[r2SCAN+rVV10//rev-vdW-DF2] CH2OH on Ru(10-15) with preadsorbed ethylbenzene (1.8 molecules/nm²), 1.69 nm² cell, PhEt: ethylbenzene (remark: the same calculation in rev-vdW-DF2 missed its lab check on clean surfaces): formation energy (against CH4(g), H2O(g) and H2(g)) = 0.88 eV
[a collision-limit estimate on ωB97M-V//PBE0-D3(BJ)] gas-phase reaction NbCl5(py) → NbCl5 + pyridine, py: pyridine (remark: not checked against measurements): log10 of an upper bound on the high-pressure rate constant in s⁻¹ (200 °C) = 6.5, log10 of an upper bound on the high-pressure rate constant in s⁻¹ (300 °C) = 8.6, log10 of an upper bound on the high-pressure rate constant in s⁻¹ (400 °C) = 10.1
[DFT-r2SCAN] a-InGaZnO (In:Ga:Zn = 1:4:1), O atom (bonded to 3 Ga and 1 Zn; 2.79 Å from the defect) at an O vacancy (charge 0; the missing O was bonded to 1 In and 2 Ga; nearest metals In at 1.1 Å, Ga at 1.5 Å, Ga at 3.2 Å, Ga at 3.3 Å and Ga at 3.4 Å) (remark: such values missed their lab check; a learned potential made the glass; includes a lasting rearrangement of the glass): quadrupole coupling C_Q of ¹⁷O = 3.23 MHz, field-gradient asymmetry η = 0.80
[transition-state theory on HSE06-D3(BJ)//r2SCAN+rVV10] amorphous SiO2 surface bearing 4.1 OH groups per nm², reaction [C2H3O2]* + Mo(NtBu)2(NMe2)2 → NMe2* + [C2H3O2]Mo(NtBu)2(NMe2) (Mo(NtBu)2(NMe2)2 = bis(tert-butylimido)bis(dimethylamido)molybdenum) at a full inhibitor layer of acetic acid (bound by AcOH + OH* → C2H3O2* + H2O; 3.4 per nm²), less one molecule per cell,, 1.45 nm² supercell, gas pressure 10 Pa (remark: not checked against measurements; an unconfirmed saddle; one patch of a glass that a learned potential made; the slab has a lower form; with estimated vibrations): log10 of the rate constant of the reaction from the adsorbed state in s⁻¹ (250 °C) = 2.1
[r2SCAN+rVV10] free-standing Hf0.5Zr0.5O2 slab (parent phase: tetragonal P42/nmc, orientation: (110), cation layers: 6), 3.6 × 3.6 × 5.2 Å cell setting, Hf/Zr ordered in alternate layers, 1 excess O bound as peroxide per 26 Å² of each surface (remark: not checked against measurements; only metastable; rough): energy of a triplet state above the singlet = 3.9 eV
[r2SCAN+rVV10//rev-vdW-DF2] CH3CH2C(O)CCCHCHC* dissociation into CH3CH2C(C)O* and CCHCHC* on Mo(321) (remark: not checked against measurements): reaction energy (each species adsorbed separately) = -0.55 eV
[PBEsol ΔSCF on r2SCAN+rVV10 geometries] amorphous HfO2 bearing 6.7 fluorine atoms per square nanometer, surface Hf atom (bonded to 3 O and 4 F, and to N of the adsorbate; 2.7 Å below the adsorbate-free surface's top heavy atom) beside intact adsorbed aniline, surface coverage 0.84 nm⁻² (remark: its lab check passed, but had no case like this; one small patch, and a learned potential made the glass; the surface is metastable, as it has a lower form; its calibration, in a metal, may not carry over; less sure for a transition metal in a compound): core-level Hf 4f7/2 binding energy (from the vacuum level of the adsorbate-free surface, calibrated to one measured line) = 22.26 eV
[DFT-r2SCAN] InGaZnO4 (space group P2/m), vacancy of O next to a vacancy of O, Ga and Zn ordered in rows, charge +2, on the O site with 1 Zn at 1.98 Å and 3 In at 2.15 to 2.17 Å, atom: O with 2 Ga at 1.89 to 1.93 Å and 2 Zn at 2.04 to 2.09 Å, 4.3 Å from the defect (remark: the vacancy's electrons may be shared out unevenly): Bader charge of O (ground state) = -1.30 e, change in the Bader charge of O (from the perfect crystal) = 0.00 e
[r2SCAN on r2SCAN+rVV10 geometries] clean NiAl(110), C atom (bonded to 3 H and N; one of 3 alike) of intact adsorbed NMe3, surface coverage 1.08 nm⁻² (remark: the hole is probably overscreened in this small cell): Bader charge of C (with the core hole, counting its charge) = -0.83 e, adsorbate's gain of Bader electrons with the core hole (which overstates the charge transfer) = 0.32
[r2SCAN+rVV10//rev-vdW-DF2] Mo/Mo5Si3(110) adlayer system with atomic Mo on the Si termination, in-plane cell area 1.01 nm² (remark: not checked against measurements): mean formation energy per adsorbate (1.0 per nm², against Mo(s)) = 1.60 eV, mean formation energy per adsorbate (14.9 per nm², against Mo(s)) = 0.58 eV, mean formation energy per adsorbate (17.9 per nm², against Mo(s)) = 0.77 eV
[optB88-vdW//rev-vdW-DF2] dissociation of adsorbed SiHI3 into adsorbed SiI3 and H on the Co/Si-terminated CoSi(100) surface (remark: not checked against measurements; an adsorbate has partly split): reaction energy (each species adsorbed separately) = 0.02 eV
[PBEsol ΔSCF on r2SCAN+rVV10 geometries] clean W(110), surface W atom (bonded to 10 W, and to 2 C of the adsorbate; 0.2 Å above the adsorbate-free surface's top heavy atom; one of 2 alike) beside intact adsorbed Mo(CO)6, surface coverage 0.88 nm⁻² (remark: its lab check passed, but had no case like this; at best metastable, as a reacted form is lower): core-level W 4f7/2 binding energy (from the Fermi level, calibrated to one measured line) = 31.51 eV, core-level W 4f7/2 binding-energy shift (relative to the substrate's own line) = 0.12 eV
[r2SCAN + a Boltzmann size-effect model] Al5Mo (space group No. 167), J ⟂ [11-20] within the (0001) surface plane, single crystal, Fuchs-Sondheimer-type diffuse surfaces with p = 0 (remark: not checked against measurements; its bulk resistivity comes from a calculation that missed its lab check): square-wire resistivity at 295 K (5 nm wide) = 69.3 μΩ cm, square-wire resistivity at 295 K (10 nm wide) = 44.6 μΩ cm, square-wire resistivity at 295 K (20 nm wide) = 32.1 μΩ cm
[DFT-HSE06] interstitial O in amorphous In-Ga-Zn oxide (In:Ga:Zn = 10:1:1), at a site where it rests at charge 0 as a peroxide ion, with O bonded to Ga at 1.87 Å, In at 2.24 Å, and O bonded to In at 2.21 Å, In at 2.30 Å (remark: a learned potential made the glass; not checked against measurements, and a related check on crystals missed; a single hole may be bound too weakly; one site in one model): transition level below conduction band (0/-1) = -0.43 eV, transition level below conduction band (-1/-2) = 1.03 eV, transition level above valence band (0/-1) = 2.50 eV, transition level above valence band (-1/-2) = 1.05 eV
[transition-state theory on r2SCAN+rVV10] clean Cu(111), bis(cyclopentadienyl)ruthenium adsorbed on a full inhibitor layer of 3-hexyne (bound by hexyne → C6H9* + ½ H2; 2.7 per nm²), 1.48 nm² supercell, gas pressure 10 Pa (remark: not checked against measurements; with estimated vibrations): log10 of the equilibrium fractional coverage by the intact molecule, ignoring reactions (250 °C) = -7.4
[ωB97M-V//ωB97X-D3(BJ)] PF3⁺ formation by elimination of neutral RhH from gas-phase RhH(PF3)⁺ (remark: not checked against measurements): dissociation energy at 0 K = 5.42 eV